Computed values

formula & symmetry & system & theory & remark & result & experimental value \\
\hline
ordered Cs$_{0.5}$K$_{0.5}$ZnP & P$\bar{3}$m1, no. 164 & cell parameters taken from CsKZn$_2$As$_2$ & GGA-PBEsol & - & mean distance to the nearest neighbour 2.836 Å; mean distance from the P site to its 3 nearest neighbours 2.433 Å & - \\
CdZn$_2$SeTe$_2$ & P3m1, no. 156 & ε = +1.5% along [11$\bar{2}$0], all other strain components zero & WC & - & energy relative to the unstrained cell 1.577 meV/atom; uniaxial stress, positive in tension 1.206 GPa & - \\
BeHgGe2P4 & Aem2 & - & PET-MAD-S 1.6 (machine-learned potential) & - & shear modulus (Hill average) 44.52 GPa; Young's modulus (Hill average) 111.8 GPa; highest zone-centre vibration of the computed cell 565.3 cm⁻¹; energy relative to the I-4 order 27.36 meV/atom; Poisson's ratio (Hill average) 0.256; longitudinal speed of sound in a polycrystal 5.217 km/s & - \\
Ca5Cd4Sn & P4/mmm & on the lattice of Ca5In4Sn & r²SCAN & - & mean distance to the nearest neighbour 3.319 Å; mean distance from the Cd site to its 14 nearest neighbours 3.543 Å & - \\
NaBaOH & P4/nmm & - & r²SCAN & doubtful & hole mass (harmonic mean over directions) 1.508 m_e & - \\
tetragonal Pt2SmZn2 & P4/mmm, No. 123 & - & r²SCAN & - & formation energy -0.79 eV/atom & - \\
CBr$_2$Se$_4$ & Pna2$_1$, no. 33 & under 1.5 GPa pressure & DD-RSH-CAM & - & calculated smallest direct gap 2.353 eV & - \\
A7 phosphorus & R$\bar{3}$m, no. 166 & - & MS-B86bl & - & reflectance at 589 nm 59.84 %; refractive index at 589 nm 4.914; extinction coefficient at 589 nm 3.738; refractive index at 193 nm 1.339; extinction coefficient at 193 nm 3.315 & P (cubic): refractive index 2.12 (at 589 nm) \\
R-phase bismuth ferrite & - & under +5.4% shear between [0001] and [11$\bar{2}$0] & r2SCAN+rVV10 & doubtful & hole mass (harmonic mean over directions) 1.880 m_e & - \\
BaSrNb4O12 & P2/m & - & r²SCAN & doubtful & hole mass (harmonic mean over directions) 1.786 m_e & - \\
PdAu & R-3m & - & AM05 & - & volume 15.7 Å³/atom & - \\
CuBi$_2$S$_4$ & C2/m, no. 12 & - & MACE-MPA-0 (machine-learned potential) & - & volume 23.2 Å³/atom & - \\
Cd$_4$MnS$_4$Se & I$\bar{4}$, no. 82 & ferromagnetic (101) sheets with alternating magnetization & N12 & - & magnetic moment 0.00 μB/atom & - \\
Mg2YbWO6 & R3 & - & mBEEF & - & electron effective mass 2.12 m_e & - \\
ordered SbGaSe$_{1.5}$Te$_{1.5}$ & R3m, no. 160 & - & rev-vdW-DF2 & - & formation energy -0.24 eV/atom & - \\
ZrAu$_2$Al & Fm$\bar{3}$m, no. 225 & - & TM & - & formation energy -0.50 eV/atom & - \\